First-principles data

- Ga4Al2AsSb5 (C2), (100) surface, 19.2 Å film: r2SCAN+D3(BJ)-ATM (remark: doubtful: it includes the strain energy of another functional's geometry) surface energy 0.72 J/m2
- hexagonal Pd6Ge2S (#189), (10-10) facet, thickness t = 12.0 Å: r2SCAN meta-GGA surface energy 1.34 J/m2
- hexagonal Hf4GaSnN2 (#187), (11-20) facet, thickness t = 8.0 Å: HSE06 hybrid DFT (remark: doubtful: it includes the strain energy of another functional's geometry) surface energy 1.76 J/m2
- trigonal Mg7Pd2Ag (#156), (11-20) facet, thickness t = 6.9 Å: DFT (PBEsol) (remark: doubtful: the cell's symmetry or starting geometry may have kept it from a lower structure) surface energy 0.87 J/m2
- Ru2Pt3 (R-3m), (10-11) surface, 4.7 Å film: r2SCAN meta-GGA surface energy 2.35 J/m2
- Nb4AgSnC2 (P-6m2), (11-20) surface, 7.9 Å film: r2SCAN meta-GGA surface energy 2.12 J/m2
- monoclinic TiNiCu2 (#11), (010) facet, thickness t = 7.5 Å: MS0 (remark: doubtful: it includes the strain energy of another functional's geometry) surface energy 2.02 J/m2
- Li3CuCl4 (R3m), (11-20) surface, 9.5 Å film: r2SCAN meta-GGA surface energy 0.23 J/m2
- HfTiSi (Pnma), (010) surface, 7.3 Å film: MACE-MPA-0 (machine-learned potential) surface energy 2.12 J/m2
- CrIr (P4/mmm), (101) surface, 8.6 Å film: WC (remark: doubtful: it includes the strain energy of another functional's geometry) surface energy 2.71 J/m2
- K2PtCl6-type K2TiCl6, (111) facet, thickness t = 16.9 Å: r2SCAN meta-GGA surface energy 0.08 J/m2
- tetragonal Ru4PdSi5 (#123), (110) facet, thickness t = 8.2 Å: r2SCAN meta-GGA surface energy 1.38 J/m2
- NaNdO2 (I41/amd), (001) surface, 5.3 Å film: DFT (PBEsol) surface energy 0.66 J/m2
- orthorhombic PtSi (#62), (110) facet, thickness t = 7.6 Å: r2SCAN meta-GGA surface energy 1.55 J/m2
- V3W3Cr2 (Immm), (010) surface, 6.4 Å film: GAM (remark: doubtful: it includes the strain energy of another functional's geometry) surface energy 3.75 J/m2
- B19 TiPt, (110) facet, thickness t = 8.2 Å: r2SCAN meta-GGA surface energy 2.03 J/m2